According to HSEsol, a substitutional C impurity at the N site in sinoite (disilicon dinitride oxide) (lowest-energy structure taken separately for each charge) (remark: the supercell may bias an open shell's anisotropy; not checked against measurements) has a strain derivative of the formation energy in charge state 0 under tensile biaxial strain in the (001) plane of -47 meV/% and a strain coefficient of the formation energy for uniaxial stress along [100], tension positive, charge state q = 0 of -6 meV/%.

According to DD-r2SCAN, the vacancy-F pair (v$_{O}$–F$_{O}$) in o-hafnium oxide (space group No. 29) (lowest-energy structure taken separately for each charge) (remark: the supercell may bias an open shell's anisotropy; not checked against measurements) has a strain derivative of the formation energy in charge state 0 under tensile biaxial strain in the (001) plane of 9 meV/% and a strain coefficient of the formation energy for uniaxial stress along [100], tension positive, charge state q = 0 of 11 meV/%.